Computed values

crystal, space group, system, functional, remark, surface energy [J/m²]
BaZn2O3, "Immm, no. 71", (0 1 1)-oriented surface, r2SCAN+rVV10, may be polar, 2.25